[SevenNet-0 (machine-learned potential)] Zr3CrN4 [R-3m]: bulk modulus K = 225 GPa
[DFT (PBEsol)] Ba6IrO [P-31m]: bulk modulus K = 13 GPa
[SevenNet-0 (machine-learned potential)] Ba4CuPdSi6 [Fmm2]: bulk modulus K = 51 GPa
[PET-OMat-S (machine-learned potential)] UPt4Cu [F-43m]: bulk modulus K = 184 GPa
[PET-OMat-S (machine-learned potential)] LaIr3B [Pm-3m]: bulk modulus K = 201 GPa
[MACE-MPA-0 (machine-learned potential)] Hf2NbFe4Ge4 [Immm]: bulk modulus K = 172 GPa
[MACE-MPA-0 (machine-learned potential)] Co6NiTa2V2 [P3m1]: bulk modulus K = 213 GPa
[PET-OMat-S (machine-learned potential)] ordered KTe0.75Se0.25 [Pm]: bulk modulus K = 13 GPa